First-principles data

Ce-substituted InGaZnO4 (R3m, 11.1% of the In sublattice, 1.4×10²¹ cm⁻³), gallium and zinc occupying different crystal layers, neutral dopant superlattice, r2SCAN cell parameters of the undoped host, SOC excluded by TASK on r2SCAN geometries (remark: not checked against measurements; dopant states pin the Fermi level, so the carrier count is an estimate) -> impurity potential seen by electrons 1.51 eV from E_C at a crystal momentum transfer of 0.73 Å⁻¹ (rms matrix element × V_cell) 39 eV Å³
heavily doped AlAs (F-43m) with 1.56% substitution of As by S ([S] = 3.4×10²⁰ cm⁻³), periodically repeated neutral dopants, lattice constants fixed at the undoped r2SCAN values, no SOC by HSE06 on r2SCAN geometries (remark: not checked against measurements) -> impurity potential seen by electrons 0.00 eV from E_C at a crystal momentum transfer of 1.11 Å⁻¹ (rms matrix element × V_cell) 59 eV Å³
Se-doped cubic BN (F-43m) with 3.12% of the N sites substituted (2.7×10²¹ cm⁻³), periodically repeated neutral dopants, lattice constants fixed at the undoped r2SCAN values, no SOC by r2SCAN meta-GGA (remark: not checked against measurements) -> impurity potential seen by electrons 0.00 eV from E_C at a crystal momentum transfer of 1.74 Å⁻¹ (rms matrix element × V_cell) 51 eV Å³
2H-WS2 (P63/mmc) with Te on 2.08% of the S sites (7.7×10²⁰ cm⁻³), bulk layered crystal, periodic array of neutral dopants, at the undoped r2SCAN+rVV10 lattice, no spin-orbit coupling by LAK on r2SCAN+rVV10 geometries (remark: not checked against measurements) -> impurity potential seen by electrons 0.00 eV from E_C at a crystal momentum transfer of 0.66 Å⁻¹ (rms matrix element × V_cell) 20 eV Å³
diamond (Fd-3m) with 1.56% of the C atoms replaced by Bi (2.8×10²¹ cm⁻³), periodically repeated neutral dopants, lattice constants fixed at the undoped r2SCAN values, no SOC by TASK on r2SCAN geometries (remark: not checked against measurements; its carriers are neither clearly free nor bound) -> impurity potential seen by electrons 0.00 eV from E_C at a crystal momentum transfer of 0.88 Å⁻¹ (rms matrix element × V_cell) 15 eV Å³
InP (F-43m) with a substitutional scandium concentration of 1.2×10²¹ cm⁻³ (6.25% of the indium sublattice), periodically repeated neutral impurity, at the pure host's r2SCAN+rVV10 lattice constants, SOC not included by r2SCAN meta-GGA (remark: not checked against measurements) -> impurity potential seen by electrons 0.81 eV from E_C at a crystal momentum transfer of 1.07 Å⁻¹ (rms matrix element × V_cell) 77 eV Å³
heavily doped AlP (F-43m) with 3.12% substitution of P by Se ([Se] = 7.6×10²⁰ cm⁻³), periodically repeated neutral dopants, lattice constants fixed at the undoped r2SCAN values, no SOC by r2SCAN meta-GGA (remark: not checked against measurements) -> impurity potential seen by electrons 0.00 eV from E_C at a crystal momentum transfer of 1.15 Å⁻¹ (rms matrix element × V_cell) 69 eV Å³
heavily doped CdTe (F-43m) with 3.12% substitution of Cd by Al ([Al] = 4.5×10²⁰ cm⁻³), periodically repeated neutral impurity, at the pure host's r2SCAN+rVV10 lattice constants, SOC not included by r2SCAN meta-GGA (remark: not checked against measurements) -> impurity potential seen by electrons 1.21 eV from E_C at a crystal momentum transfer of 0.48 Å⁻¹ (rms matrix element × V_cell) 68 eV Å³
Zn2SnO4 (P4122) with F on 3.12% of the O sites (1.5×10²¹ cm⁻³), periodic array of neutral dopants, site beside 3 Zn and 1 Sn, at the undoped r2SCAN lattice, site symmetry 1, no spin-orbit coupling by HSE06 on r2SCAN geometries (remark: not checked against measurements; another form is close in energy, and other methods may prefer it) -> impurity potential seen by electrons 1.69 eV from E_C at a crystal momentum transfer of 0.81 Å⁻¹ (rms matrix element × V_cell) 16 eV Å³
heavily doped InAs (F-43m) with 1.56% substitution of In by Sc ([Sc] = 2.8×10²⁰ cm⁻³), periodically repeated neutral impurity, at the pure host's r2SCAN+rVV10 lattice constants, SOC not included by r2SCAN meta-GGA (remark: not checked against measurements) -> impurity potential seen by electrons 1.25 eV from E_C at a crystal momentum transfer of 0.45 Å⁻¹ (rms matrix element × V_cell) 130 eV Å³
anatase TiO2 (I41/amd) doped with Ce on 3.12% of the Ti sites (9.1×10²⁰ cm⁻³), periodically repeated neutral dopants, lattice constants fixed at the undoped r2SCAN values, no SOC by TASK on r2SCAN geometries (remark: not checked against measurements) -> impurity potential seen by electrons 0.12 eV from E_C at a crystal momentum transfer of 0.66 Å⁻¹ (rms matrix element × V_cell) 73 eV Å³
InAs (F-43m) with a substitutional antimony concentration of 1.1×10²¹ cm⁻³ (6.25% of the arsenic sublattice), periodically repeated neutral impurity, at the pure host's r2SCAN+rVV10 lattice constants, SOC not included by TASK on r2SCAN geometries (remark: not checked against measurements) -> impurity potential seen by electrons 1.19 eV from E_C at a crystal momentum transfer of 1.03 Å⁻¹ (rms matrix element × V_cell) 48 eV Å³